| compound | space group | system | functional | longitudinal modulus used as AMSET input [GPa] |
|---|---|---|---|---|
| Cu2InGaS4 | I-42m | - | strained cells' stresses (r2SCAN) | 122 |
| La3AlTe6 | Cmc2_1 | - | strained cells' stresses (r2SCAN+rVV10) | 64 |
| zinc-blende BePo | F-43m | temperature: 600, bands: hse06, carriers: holes, doping: 19 | strained cells' stresses (r2SCAN) | 97 |
| Ga2SnTe | I-42d | - | strained cells' stresses (r2SCAN+rVV10) | 82 |
| corundum-type In2S3 | - | - | strained cells' stresses (r2SCAN+rVV10) | 124 |
| Cd2ZnTe2Se | Cmc21 | - | strained cells' stresses (r2SCAN+rVV10) | 72 |
| CaCu2O4 | I4_1/a | - | strained cells' stresses (r2SCAN+rVV10) | 218 |
| MgCdTe2 | I-42d | temperature: 600, bands: hse06, carriers: electrons, doping: 19 | strained cells' stresses (r2SCAN) | 57 |
| Sr3Al2O6 | C2/c | temperature: 900, bands: hse06, carriers: electrons, doping: 19 | strained cells' stresses (r2SCAN) | 122 |
| RbSn3As3 | Pnma | temperature: 900, bands: hse06, carriers: holes, doping: 19 | strained cells' stresses (r2SCAN+rVV10) | 47 |
| BiBO3 | P2_1/c | - | strained cells' stresses (r2SCAN) | 107 |
| Sr2CeO4 | Pbam | - | strained cells' stresses (r2SCAN) | 170 |
| Mg2ZnO3 | P-3m1 | temperature: 300, bands: hse06, carriers: electrons, doping: 19 | strained cells' stresses (r2SCAN) | 319 |
| Cu2MgSnTe4 | I-42m | - | strained cells' stresses (r2SCAN) | 74 |
| BaTeS3 | Pnma | - | strained cells' stresses (r2SCAN) | 47 |
| RaTa8O14 | Pbam | temperature: 600, bands: hse06, carriers: holes, doping: 19 | strained cells' stresses (r2SCAN) | 372 |